an O vacancy with added Cl near the interface of orthorhombic Hf0.5Zr0.5O2(100) on amorphous SiO2, 0.3 Å into the orthorhombic Hf0.5Zr0.5O2 from interface 1 by HSE06 (remark: one site in one model) → net spin moment of the cell at charge -1 0.00 Bohr magnetons, nearest-neighbor distance of the Cl atom, to Hf, charge state -1 2.468 Å, IAO-based partial atomic charge on Cl at total charge -1 -0.26 e
Mg and Zr co-doped wurtzite GaN (8.33% and 8.33% of cation sites, respectively), (0001) film, +2% biaxial strain, one Ga₄₀Mg₄Zr₄N₄₈ SQS by LDA (remark: not checked against measurements) → ε11^S (static, ⊥ c) 10.99, clamped static relative permittivity along the c axis 13.38
Si vacancy with added 2 H near the interface of SiO2 on 4H-SiC(11-20), 2.3 Å on the 4H-SiC side of interface 1 by HSE06 (remark: one site in one model; the defect moves or rebonds away from this site; a broken-symmetry spin state; not checked against measurements) → total binding energy with respect to 2 isolated H atoms (positive = stable), with the charge state held at 0 6.98 eV, binding energy (positive if bound) relative to 2 free H atoms (Fermi level at the VBM of 4H-SiC) 4.01 eV
amorphous indium gallium zinc oxide with an atomic ratio of In:Ga:Zn = 1:1:2, O atom (neighbours Zn at 2.02 Å (which has 4 O), In at 2.15 Å (5 O), In at 2.15 Å (6 O), In at 2.17 Å (5 O)), quenched sample no. 2, free of defects, convolved with a 1 eV broadening function, energies calibrated on the observed peak of ZnO by r2SCAN with half a core hole (remark: not checked against measurements; a learned potential made the glass) → O K-edge absorption intensity at the top of peak 1 of 4 (as a cross section) 0.91 Mb, O K-edge XANES peak height (absolute cross section, 2nd of 4 peaks) 0.93 Mb, O K-edge XANES intensity at the top of peak 3 of 4 (as a cross section) 1.08 Mb, O K-edge XAS intensity at the top of peak 4 of 4 (as a cross section) 0.38 Mb
gaseous TiCl3(OAc), name: (acetato)trichlorotitanium by ωB97X-D3(BJ) → Ti Hirshfeld charge 0.48 e, minimum Hirshfeld charge on a single Cl atom -0.14 e, Hirshfeld charge of the most positive chlorine atom -0.12 e, Hirshfeld charge on the acetato ligand -0.09 e
*SiCl₂I₂ → *SiClI₂ + *Cl on t-MoSi₂(112) (tetragonal phase, Si-terminated) by RPBE//rev-vdW-DF2 (remark: not checked against measurements; an adsorbate has partly split) → reaction energy for separately adsorbed reactants and products -1.21 eV
CoH* + H* → Co* + H₂* on CoAl(110) (mixed Al/Co termination) by harmonic transition-state theory on rev-vdW-DF2 (remark: this method missed its lab check on barriers; the program warned about an electronic state; probably too high; only an estimate, as no saddle converged) → log10 of the forward reaction rate per site in s⁻¹ at unit coverages and 200 °C 4.5, log10 of the forward reaction rate per site in s⁻¹ at unit coverages and 300 °C 6.6, log10 of the forward reaction rate per site in s⁻¹ at unit coverages and 400 °C 8.1, log₁₀(k_−1/s⁻¹), reverse step, per site with θ = 1 for each reacting adsorbate, T = 300 °C 12.7
2H-MoSe2 (P63/mmc), O on Se's site by HSE06 → only stable charge state 0.00 e